pyrochlore Bi2Ti2O7 / r2SCAN with the gap of HSE06, with independent particles / film's extinction coefficient k at 633 nm: 0.00 / film's refractive index n at 633 nm: 2.70
orthorhombic ZrWMo2O8 (Cmc2_1) / r2SCAN with the gap of HSE06, with independent particles / film's extinction coefficient k at 633 nm: 0.00 / film's refractive index n at 633 nm: 3.10
monoclinic LiGaWMo2O8 (Cm) / r2SCAN with the gap of HSE06, with independent particles / film's extinction coefficient k at 633 nm: 0.00 / film's refractive index n at 633 nm: 2.72
cubic CaTiO3 (Pm-3m) / r2SCAN with the gap of HSE06, with independent particles / film's extinction coefficient k at 633 nm: 0.00 / film's refractive index n at 633 nm: 2.28
tetragonal ordered Hg0.75Zn0.25Au2O4 (P-4m2) / r2SCAN+rVV10 with the gap of HSE06, with independent particles / film's extinction coefficient k at 633 nm: 0.00 / film's refractive index n at 633 nm: 2.51
orthorhombic LaBiO2S (Cmcm) / r2SCAN with the gap of HSE06, with independent particles / film's extinction coefficient k at 633 nm: 0.00 / film's refractive index n at 633 nm: 2.63
rhombohedral B6As (R-3m) / r2SCAN+rVV10 with the gap of HSE06, with independent particles / film's extinction coefficient k at 633 nm: 0.00 / film's refractive index n at 633 nm: 2.77
YBi5Ti3MoO18 (P1) / r2SCAN with the gap of HSE06, with independent particles / film's extinction coefficient k at 633 nm: 0.00 / film's refractive index n at 633 nm: 2.47
monoclinic Bi2HgO4 (C2/m) / r2SCAN+rVV10 with the gap of HSE06, with independent particles / film's extinction coefficient k at 633 nm: 0.00 / film's refractive index n at 633 nm: 2.49